Within LDA, NbMoS$_{4}$ (Pm) is found to have a DOS near E$_{F}$ (about ±0.2 eV) of 0.480 states/eV per atom.

Within PET-MAD-S 1.6 (machine-learned potential), AlB$_{4}$As$_{5}$ (R3m) is found to have a lowest ω$_{opt}$(Γ) (< 0 if imaginary) of 71.44 cm⁻¹.

Within PBE, LuF$_{3}$ (lutetium(III) fluoride) (P$\bar{3}$m1) (+2.4% biaxial strain in the (0001) plane, other dimensions held) is found to have a directional harmonic mean hole mass ⟨1/m$_{h}$*⟩⁻¹ of 2.485 mₑ, an elastic strain energy of 8.821 meV/atom and an average in-plane normal stress (+ tensile, − compressive) of 4.732 GPa.

CsCl-type MgDy was studied in PBEsol, where its magnetic moment per atom equals 2.40 μB per atom.

Al$_{4}$PAs$_{2}$Sb (Pmm2) was studied in PBE+D3 (remark: doubtful), where its directional harmonic mean hole mass ⟨1/m$_{h}$*⟩⁻¹ equals 0.253 mₑ.

Within MACE-MPA-0+D3(BJ) (machine-learned potential), O3-NaCrO2 (R-3m) (-3% uniaxial strain along [1-100], other dimensions held) (remark: not the ground state) is found to have an elastic strain energy of 8.479 meV/atom and a σ$_{uniaxial}$ (tensile > 0) of -8.827 GPa.

TaN (I41md) (-1% biaxial strain in the (110) plane) was studied in r2SCAN, where its lattice parameter a equals 2.894 Å, its c lattice constant equals 10.14 Å, its mass density equals 15.25 g/cm3, its average nearest-neighbour interatomic distance equals 2.193 Å, its shortest Ta–neighbor distance in the first coordination shell equals 2.193 Å and its longest Ta–neighbour distance in the first coordination sphere equals 2.238 Å. Measurements on unstrained TaN (hexagonal, P-62m) find a density of 14.36 g/cm³ (theoretical density).

Within PET-OMat-S (machine-learned potential), Hf$_{4}$AlN$_{3}$ (P6$_{3}$/mmc) is found to have a cell volume per atom of 13.8 Å^3/atom.